Calculated properties

Formula & Symmetry & Theory & Volume per atom [Å3/atom] \\
\hline
Sr2IrP & P21/m & r2SCAN+rVV10 & 25.9 \\
Na$_3$MnBO$_7$P & P2$_1$/m & r2SCAN+U & 11.8 \\
Ac$_2$NdK$_3$Se$_6$ & C2/m & r2SCAN+rVV10 & 32.8 \\
RhVNb$_2$ & Ama2 & r2SCAN & 15.9 \\
TlHSO4 & P21/c & r2SCAN+rVV10 & 13.9 \\
Ag$_2$BaSiO$_4$ & I222 & r2SCAN & 14.7 \\
CoScBN & P4/nmm & r2SCAN & 9.9 \\
Y2Ag3 & Fdd2 & r2SCAN & 22.9 \\